First-principles data

r2SCAN+D3(BJ)-ATM+SOC predicts that the point defect Ge_P (site 2 of 2) in Al3 P1 Sb2 in No. 156 (1 in 8) has a substitution energy E_sub of 1.5 eV. BLYP predicts that O2 Sc5 in No. 2 has a N(E) within ~0.4 eV of E_F of 1.097 states/eV per atom. r2SCAN+D3(BJ) predicts that KBaHgSb in F-43m has a reciprocal of the direction-averaged inverse hole effective mass of 0.409 mₑ. DFT (r2SCAN) predicts that In2 Sb1 Ti5 in No. 139 has a N(E) within ~0.2 eV of E_F of 0.804 states/eV per atom. hybrid DFT (HSE06) gives the point defect V_Mg^× (next to 2 In and 10 Mg) in In1 Mg8 in No. 139 (27-atom cell) a N(E) within ~0.4 eV of E_F of 0.380 states/eV per atom. hybrid DFT (HSE06) gives the point defect S_Te in Te1 Zr3 in No. 123 (1 in 8) a substitution energy E_sub of 0.1 eV. hybrid DFT (HSE06) gives Cr2 Ga2 S3 Se3 in No. 8 (remark: doubtful: it includes the strain energy of another functional's geometry) a mixing energy relative to CrGaSe3 and CrGaS3 in the Cmc21 structure of 11.05 meV/atom. DFT (r2SCAN) gives As1 Ca2 N1 Zn1 in No. 11 a calculated electronic band gap of 1.0 eV. SOGGA predicts that the (10-10) surface of Ti3Ir2Ge3 in P-62m (6.1 Å film) (remark: doubtful: it includes the strain energy of another functional's geometry) has a surface formation energy of 2.4 J/m². DFT (PBEsol) predicts that the point defect Cl_Br^× in ordered LiCl0.75Br0.25 in No. 221 (32-atom cell, from the pure elements) has an E_form of -0.5 eV. DFT (PBEsol) predicts that the point defect In_Si in Cs2 F6 Si1 in No. 225 (1 in 4) has a net magnetic moment of the simulation cell (spin only) of 0.998 μ_B and a maximum local spin moment of 0.105 μ_B. DFT (PBEsol) gives V6CoPd in Pm-3 a N(E) within ~0.4 eV of E_F of 1.237 states/eV per atom. DFT (r2SCAN) gives the point defect V_Cd^× in Cd1 Mg1 S6 Zn4 in No. 146 (48-atom cell, from the pure elements) an E_form of 4.5 eV. DFT (PBEsol) gives Ni3 Pd1 Pt2 (11-20) in No. 156 (6.7 Å film) a N(E) within ~0.2 eV of E_F of 1.688 states/eV per atom, a near-E_F spin polarization of -57.00 % and a maximum local spin moment of 0.905 μ_B. hybrid DFT (HSE06) gives Ag13 In2 (110) in No. 2 (7.8 Å film) (remark: doubtful: it includes the strain energy of another functional's geometry) a surface formation energy of 0.9 J/m². hybrid DFT (HSE06) predicts that O2 Sc1 in No. 12 has a cell parameter a of 6.552 angstrom, a length of lattice vector b of 3.364 angstrom and a unit cell dimension c of 5.741 angstrom. hybrid DFT (HSE06) predicts that C2 Ga1 Nb4 P1 (11-20) in No. 187 (4.8 Å film) has a calculated electronic band gap of 0.0 eV. DFT (r2SCAN) gives the point defect Pd_i^× in As2 Ca1 La1 Pd5 in No. 123 (36-atom cell) a N(E) within ~0.4 eV of E_F of 0.353 states/eV per atom. hybrid DFT (HSE06) gives ScGa3Al2N6 in P-4m2 a calculated width of the largest electronic gap close to E_F of 3.653 eV and a calculated gap between the highest occupied and lowest unoccupied levels of 3.653 eV. HISS+SOC gives Cr1 W1 (001) in No. 74 (8.5 Å film) (remark: doubtful: it includes the strain energy of another functional's geometry) a surface formation energy of 3.9 J/m². DFT (r2SCAN) predicts that Cl2 Cu3 H6 Ni1 O6 in No. 166 has a cell parameter a of 6.853 angstrom and a unit cell dimension c of 13.74 angstrom. DFT (r2SCAN) predicts that Sn3As2S6 in P-3 has a ΔE_f of -0.3 eV per atom. SCAN+rVV10 gives the point defect Tl_Sn in Br4 Na2 Sn1 in No. 65 (1 in 4) a calculated width of the largest electronic gap close to E_F of 1.966 eV and a calculated gap between the highest occupied and lowest unoccupied levels of 0.318 eV. HISS predicts that the point defect V_Al^× (site 3 of 5) in ordered AlP0.8Sb0.2 in No. 8 (50-atom cell) has a calculated width of the largest electronic gap close to E_F of 0.994 eV, a calculated gap between the highest occupied and lowest unoccupied levels of 0.994 eV, a net magnetic moment of the simulation cell (spin only) of 1 μ_B and a maximum local spin moment of 0.166 μ_B.